{"compound": "ordered Ba0.5Sr0.5TiO3", "space_group": "Fm-3m, cubic", "system": "biaxially strained by +1.5% in the (001) plane", "method": "PBE", "crystallographic density Dx [g cm⁻³]": 5.347, "average nearest-neighbor distance [Å]": 2.165, "d_min(O–first shell) [Å]": 1.975, "d_max from O to its first coordination shell [Å]": 2.024, "strain along the (001) plane normal [%]": -0.968}
{"compound": "Ag3Zn", "space_group": "R-3m, rhombohedral", "method": "LDA", "crystallographic density Dx [g cm⁻³]": 10.44, "average nearest-neighbor distance [Å]": 2.722, "a-axis lattice constant [Å]": 2.827, "lattice constant c [Å]": 26.81, "average nearest-neighbor distance at the 12-coordinate Ag site [Å]": 2.811}
{"compound": "AgCuCoSn", "space_group": "F-43m, cubic", "method": "PBE", "crystallographic density Dx [g cm⁻³]": 9.349, "average nearest-neighbor distance [Å]": 2.721, "a-axis lattice constant [Å]": 6.283, "average nearest-neighbor distance at the 8-coordinate Co site [Å]": 2.721}
{"compound": "SnCu3O4", "space_group": "P3m1, trigonal", "method": "PBEsol", "crystallographic density Dx [g cm⁻³]": 6.207, "average nearest-neighbor distance [Å]": 1.973, "a-axis lattice constant [Å]": 3.271, "lattice constant c [Å]": 10.78, "average nearest-neighbor distance at the 4-coordinate Cu site [Å]": 1.982}
{"compound": "Cd4Sb2O", "space_group": "I4/mmm", "method": "PBEsol", "crystallographic density Dx [g cm⁻³]": 7.531, "average nearest-neighbor distance [Å]": 2.460, "a-axis lattice constant [Å]": 4.695, "lattice constant c [Å]": 14.19, "avg. 1NN shell distance (Cd site) [Å]": 2.338}
{"compound": "CdPd2", "space_group": "Fd-3m", "method": "r2SCAN", "crystallographic density Dx [g cm⁻³]": 10.47, "average nearest-neighbor distance [Å]": 2.784, "a-axis lattice constant [Å]": 7.446, "average nearest-neighbor distance at the 16-coordinate Cd site [Å]": 3.121}
{"compound": "filled skutterudite LaFe4P12", "system": "biaxially strained by +0.75% in the (001) plane", "experimental value": "unstrained LaFe4P12 (Im-3): density = 5.08 g/cm³ (X-ray density, X-ray diffraction)", "method": "PBEsol", "crystallographic density Dx [g cm⁻³]": 5.193, "average nearest-neighbor distance [Å]": 2.272, "d_min(La–first shell) [Å]": 2.970, "d_max from La to its first coordination shell [Å]": 3.365, "strain along the (001) plane normal [%]": -0.336}
{"compound": "FeNiBr4", "space_group": "C2/m, monoclinic", "method": "rev-vdW-DF2", "crystallographic density Dx [g cm⁻³]": 5.026, "average nearest-neighbor distance [Å]": 2.556, "a-axis lattice constant [Å]": 12.42, "unit cell dimension b [Å]": 3.665, "lattice constant c [Å]": 6.393, "∠(a, c) of the conventional cell [deg]": 99.80}
{"compound": "LaYLu2O6", "space_group": "P-3m1, trigonal", "method": "PBE", "crystallographic density Dx [g cm⁻³]": 7.123, "average nearest-neighbor distance [Å]": 2.224, "a-axis lattice constant [Å]": 3.750, "lattice constant c [Å]": 12.89, "average nearest-neighbor distance at the 5-coordinate Lu site [Å]": 2.177}
{"compound": "NiAs-type nickel(II) telluride", "space_group": "P6_3/mmc, hexagonal", "experimental value": "density = 8.37 g/cm³ (NiAs type, X-ray density, X-ray powder diffraction), a = 3.965 Å (NiAs type, X-ray powder diffraction)", "method": "PBE", "crystallographic density Dx [g cm⁻³]": 8.317, "average nearest-neighbor distance [Å]": 2.660, "a-axis lattice constant [Å]": 4.030, "lattice constant c [Å]": 5.290, "average nearest-neighbor distance at the 8-coordinate Ni site [Å]": 2.668}
{"compound": "Pb2SSe", "space_group": "P4/mmm", "method": "PBE", "crystallographic density Dx [g cm⁻³]": 7.656, "average nearest-neighbor distance [Å]": 3.053, "a-axis lattice constant [Å]": 4.320, "lattice constant c [Å]": 6.105, "minimum Pb–neighbor distance d_min [Å]": 3.053}
{"compound": "NaMn2InSe4", "space_group": "I-42m, tetragonal", "method": "PBE", "crystallographic density Dx [g cm⁻³]": 4.223, "average nearest-neighbor distance [Å]": 2.580, "a-axis lattice constant [Å]": 6.146, "lattice constant c [Å]": 11.73, "average nearest-neighbor distance at the 4-coordinate Se site [Å]": 2.627}
{"compound": "Ba2SrPb3O9", "space_group": "Pm, monoclinic", "method": "PBEsol", "crystallographic density Dx [g cm⁻³]": 8.000, "average nearest-neighbor distance [Å]": 2.260, "a-axis lattice constant [Å]": 4.296, "unit cell dimension b [Å]": 4.264, "lattice constant c [Å]": 12.78, "∠(a, c) of the conventional cell [deg]": 90.74}
{"compound": "ordered Hf0.5Ti0.5N", "space_group": "P-6m2, hexagonal", "method": "r2SCAN", "crystallographic density Dx [g cm⁻³]": 9.993, "average nearest-neighbor distance [Å]": 2.184, "a-axis lattice constant [Å]": 3.046, "lattice constant c [Å]": 5.262, "average nearest-neighbor distance at the 6-coordinate Ti site [Å]": 2.172}
{"compound": "WSe3", "space_group": "Pm-3m", "method": "PBE", "crystallographic density Dx [g cm⁻³]": 5.787, "average nearest-neighbor distance [Å]": 2.471, "a-axis lattice constant [Å]": 4.942, "average nearest-neighbor distance at the 2-coordinate Se site [Å]": 2.471}
{"compound": "ordered W0.25Mo0.75", "space_group": "P-1, triclinic", "method": "PBEsol", "crystallographic density Dx [g cm⁻³]": 12.72, "average nearest-neighbor distance [Å]": 2.710, "a-axis lattice constant [Å]": 5.199, "unit cell dimension b [Å]": 5.200, "lattice constant c [Å]": 5.427}